First-principles data

We ran LDA on β-Hg2MoO4 (under uniaxial strain of +2.4% in the [001] direction, other dimensions fixed) and found that its hole mass (harmonic mean over directions) is 0.745 m_e. We ran PBEsol on Na6S5O (P31m) (+1.2% biaxial strain in the (0001) plane) (remark: doubtful) and found that its hole mass (harmonic mean over directions) is 2.713 m_e. When Ga2AlB3N6 (Amm2) is calculated with PBE+D3(BJ) (remark: doubtful), the hole mass (harmonic mean over directions) is 0.720 m_e. When trigonal WMoSe3Te (P3m1) (-3.6% equibiaxial strain in (0001), other strain components zero) is calculated with r²SCAN+D3(BJ), the hole mass (harmonic mean over directions) is 2.202 m_e, the energy relative to the unstrained cell is 41.87 meV/atom and the mean in-plane stress, positive in tension is -9.167 GPa. When tetragonal SrPdF4 (I4/mcm) is calculated with PBEsol (remark: doubtful), the hole mass (harmonic mean over directions) is 4.828 m_e. We ran PBE on Ca3PH3 (Pm-3m) and found that its hole mass (harmonic mean over directions) is 1.587 m_e. When Mg8S7Se (P3m1) is calculated with r2SCAN, the hole mass (harmonic mean over directions) is 0.761 m_e. When trigonal InAlB2N4 (P3m1) is calculated with PBEsol (remark: doubtful), the hole mass (harmonic mean over directions) is 0.850 m_e.